Computed values

Crystal, Space group, Theory, Remark, DOS within ~0.2 eV of EF [states/eV per atom]
Sn3C5, P-43m, DFT-PBEsol, doubtful, 0.161